First-principles data

Task: estimate the vdW-DF result for Ca8Sb4OH2 in I4/mmm, No. 139.
Answer: formation energy per atom -1.38 eV/atom

Q: What does PBE give for K3AgCr2O8 in P-3m1, No. 164 (remark: doubtful: it includes the strain energy of another functional's geometry)?
A: The formation energy per atom is -1.77 eV/atom.

Q: What does PBE give for Ni4GeSi in R-3m (remark: doubtful: the cell's symmetry or starting geometry may have kept it from a lower structure)?
A: The N(E) within ~0.2 eV of EF is 0.676 states/eV per atom.

Task: estimate the PBE result for Ta2CN in C2/m, No. 12.
Answer: average volume per atom 11.0 A^3/atom

Q: What does LDA give for gallium(III) telluride (Ga2Te3) in Cc, No. 9?
A: The a is 12.30 Å, the cell length b is 7.087 Å, the lattice constant c is 7.830 Å, the ρ is 5.889 g/cc, the mean nearest-neighbour distance is 2.582 Å and the conventional-cell β is 120.3 deg.
When Ga2Te3 (sphalerite, F-43m) is measured, the density is 5.75 g/cm³.

Task: estimate the SevenNet-0 (machine-learned potential) result for AgCrSeTe in R3m, No. 160.
Answer: stiffness matrix element C44 2.58 GPa

Q: What does PBE give for HfTi2VO8 in Pmmm, No. 47 (-1% uniaxial strain parallel to [001])?
A: The longest O–neighbour distance in the first coordination sphere is 2.053 Å and the mean strain normal to the load axis is 0.133 %.

Q: What does PET-OMAD-S (machine-learned potential) give for Ta4WZrC6 in P3m1, No. 156?
A: The average volume per atom is 11.1 A^3/atom.

Q: What does PBE give for NbPtS2Se2 in P2/m, No. 10?
A: The N(E) within ~0.2 eV of EF is 0.642 states/eV per atom.

Q: What does PBEsol give for LaY2N3 in P-3m1?
A: The ρ is 6.405 g/cc, the mean nearest-neighbour distance is 2.476 Å, the a is 3.517 Å, the lattice constant c is 8.682 Å and the mean bond length between the La site and its 6 nearest neighbours is 2.569 Å.

Task: estimate the PBE+D4 result for sillimanite (Al2SiO5) in Pnma, No. 62.
Answer: hole effective mass (harmonic mean over directions) 2.443 m_0

Q: What does PET-OMat-S+D3(BJ) (machine-learned potential) give for WMo4S10 in Cm, No. 8 (remark: without LO-TO splitting)?
A: The highest optical phonon frequency at Γ is 450 cm⁻¹.